- bare Mo(110), C atom (bonded to 2 H and 2 C; one of 2 alike) of intact adsorbed BuSH, coverage 0.89 per nm²: RPBE ΔSCF on r2SCAN+rVV10 geometries (remark: not checked against measurements; at best metastable, as a reacted form is lower; the hole is probably overscreened in this small cell; a charge-transfer final state, so the main line may lie higher) core-level C 1s binding-energy shift (relative to C bonded to 2 H and 2 C in gaseous BuSH, 1.52 and 1.53 Å from its heavy neighbours, after adding the adsorbate-free surface's work function) -1.00 eV
- adsorbed TaF3 on Al-terminated Al3Ta(110): detailed balance with unit sticking on r2SCAN+rVV10//rev-vdW-DF2 (remark: the same calculation in rev-vdW-DF2 missed its lab check on binding energies) log10 of the desorption rate constant in s⁻¹ (200 °C) -20.6, log10 of the desorption rate constant in s⁻¹ (300 °C) -14.0, log10 of the desorption rate constant in s⁻¹ (400 °C) -9.4
- TiN(111), with a full layer of NH in the places of the next N, band of the antisymmetric Ti-N stretch of NH bonded to three Ti (mixed with the skeletal bend at NH bonded to three Ti; 6 modes per cell), 0.9 nm² supercell: r2SCAN+rVV10 (remark: such values missed their lab check in r2SCAN+rVV10; an idealized termination; less sure, as it couples to atoms that were held) harmonic wavenumber (intensity-weighted mean) 405 cm-1, harmonic wavenumber with D in place of H 414 cm-1
- 2L Ga2Se3 (α-In2Se3 type, fourfold sides outward, AbBcA BaCcB), anion positions in capital letters, lowest atomic plane first: rev-vdW-DF2 (remark: not checked against measurements; sensitive to the choice of valence shells) interlayer spacing between the facing atomic planes 3.097 Å
- second transition state in the aqueous oxidation of the Si-Si bond of Si(OH)-Si across the dimer of a nine-atom cage cut from Si(100) and capped with H (a cluster model of silicon) by HO2⁻, 3 further explicit waters, etchant at 1 mol/L, multistep oxidation; at this point: Si-O forms, Si-Si breaks, O-O breaks and H transfer: ωB97M-V/SMD//B3LYP-D4 Si-Si Wiberg bond order (bond to the leaving group) 0.65, intrinsic atomic orbital charge on the central Si 0.81 e, intrinsic atomic orbital charge on the leaving Si -0.03 e
- gas-phase dissociative ionization e⁻ + BMe2(NMe2) → BMe2 + NMe2⁺ + 2 e⁻: CCSD(T)//ωB97X-D3(BJ) (remark: not checked against measurements; a ground state's spin is unsure; the ion is taken intact, though it has a lower isomer) thermochemical threshold energy at 0 K 14.27 eV
- α-quartz SiO2 (P3221), vacancy of O next to a vacancy of Si, charge -1, spin 1/2, about C1 symmetry, nucleus: Si with 4 O at 1.60 to 1.65 Å, 3.74 Å from the atom with the most spin: PBEsol on HSE06 geometries (remark: the isotropic part lacks core polarization) isotropic ²⁹Si hyperfine coupling a 6.72 MHz, axial ²⁹Si hyperfine coupling b (A∥ = a + 2b) -3.32 MHz
- CH3C(CH2)(CH3)N adsorbed on Si-terminated Mo3Si(110): rev-vdW-DF2 (remark: this method missed its lab check) formation energy (against CH4(g), NH3(g) and H2(g)) 2.17 eV
- Si-H bond cleavage in Si(GeH3)2(SiH3)-H (a cluster model of SiGe) by F⁻ in aqueous solution, 3 additional explicit H₂O, etchant at 1 mol L⁻¹, associative reaction path: ωB97M-V/C-PCM//B3LYP-D4 (remark: this method missed its lab check; the change with temperature is unreliable) log10 of the Eyring rate per bond in s⁻¹ (80 °C, 1 mol/L of etchant) -7.7
- amorphous In-Zn oxide (In:Zn = 1:3), O atom (bonded to 1 In and 3 Zn; 3.40 Å from the defect) at interstitial H (charge -1; as H on metal; nearest metals Zn at 1.6 Å, Zn at 1.8 Å, Zn at 1.8 Å, Zn at 2.5 Å and Zn at 3.3 Å): DFT-r2SCAN (remark: such values missed their lab check; a learned potential made the glass; usually not the lowest form at this charge) quadrupole coupling C_Q of ¹⁷O 2.66 MHz, field-gradient asymmetry η 0.60
- gas-phase dissociative electron attachment e⁻ + GeCl4(NHMe2) → GeCl4⁻ + HNMe2: PBE0-D3(BJ)//ωB97X-D3(BJ) (remark: not checked against measurements) thermochemical threshold energy at 0 K -1.63 eV
- amorphous oxide with a metal composition of In:Ga:Zn = 2:3:1, O atom (bonded to 2 In, 1 Ga and 1 Zn; 3.69 Å from the defect) at an O vacancy holding one H (charge +1; as H on metal; the missing O was bonded to 2 In and 1 Ga; nearest metals Ga at 1.7 Å, In at 2.1 Å, In at 3.3 Å, In at 3.5 Å and Ga at 3.6 Å): DFT-r2SCAN (remark: such values missed their lab check; a learned potential made the glass) quadrupole coupling C_Q of ¹⁷O -2.66 MHz, field-gradient asymmetry η 0.80